Calculated properties

amorphous indium-gallium oxide (3:1 In:Ga), In atom (bonded to 5 O at 2.05 to 2.21 Å), defect-free, quenched sample 5 by LAK on r²SCAN geometries (remark: such values missed their lab check, which had only other elements; a learned potential made the glass) -> quadrupole coupling C_Q of ¹¹⁵In 112 MHz